Simulation summary

When BaSrYSbO₆ (space group F-43m, No. 216) is calculated with r2SCAN (remark: signs depend on the cell's orientation), the d14 coefficient for second-harmonic generation is -0.21 pm/V.
We ran r2SCAN on silver tetrathiophosphate (Ag₃PS₄) (space group Pmn2₁, No. 31) (remark: signs depend on the cell's orientation) and found that its d33 coefficient for second-harmonic generation is -17.2 pm/V, its d32 coefficient for second-harmonic generation is 9.19 pm/V and its d31 coefficient for second-harmonic generation is 5.71 pm/V.
When Cs₂Al₂Si₃O₁₀ (space group Fdd2, No. 43) is calculated with r2SCAN (remark: signs depend on the cell's orientation), the d31 coefficient for second-harmonic generation is 0.17 pm/V, the d32 coefficient for second-harmonic generation is -0.14 pm/V and the d33 coefficient for second-harmonic generation is -0.08 pm/V.
We ran r2SCAN on NaVO2F2 (space group P21) (remark: signs depend on the cell's orientation) and found that its d22 coefficient for second-harmonic generation is -37.1 pm/V, its d23 coefficient for second-harmonic generation is 0.97 pm/V, its d16 coefficient for second-harmonic generation is -0.91 pm/V and its d14 coefficient for second-harmonic generation is 0.36 pm/V.
We ran r2SCAN on Ca2ZnAs2 (space group Cmc21) (remark: signs depend on the cell's orientation) and found that its d33 coefficient for second-harmonic generation is -29.9 pm/V, its d32 coefficient for second-harmonic generation is -4.74 pm/V and its d31 coefficient for second-harmonic generation is 3.55 pm/V.
We ran r2SCAN on Cu₂InAlSe₂S₂ (space group P1, No. 1) (remark: signs depend on the cell's orientation) and found that its d31 coefficient for second-harmonic generation is 21.1 pm/V, its d11 coefficient for second-harmonic generation is 18.1 pm/V, its d32 coefficient for second-harmonic generation is -17.5 pm/V, its d13 coefficient for second-harmonic generation is 14.3 pm/V, its d22 coefficient for second-harmonic generation is -10.8 pm/V and its d23 coefficient for second-harmonic generation is -8.84 pm/V.
When W3Se2S4 (space group P-6m2) is calculated with r2SCAN (remark: signs depend on the cell's orientation), the d22 coefficient for second-harmonic generation is 14.8 pm/V.
When Sr7CaPt2O12 (space group R32) is calculated with r2SCAN (remark: signs depend on the cell's orientation), the d11 coefficient for second-harmonic generation is 0.46 pm/V.